First-principles data

The Ge_Al-O_N complex in wurtzite AlN (No. 186) (charge -1, spin 1/2, about C1 symmetry, nucleus: Al with 4 N at 1.88 to 1.90 Å, 5.15 Å from the atom with the most spin) was studied in r²SCAN on HSE06 geometries (remark: this charge is never the stable one; the isotropic part lacks core polarization), where its isotropic ²⁷Al hyperfine coupling a equals 16.9 MHz and its axial ²⁷Al hyperfine coupling b (A∥ = a + 2b) equals 1.05 MHz.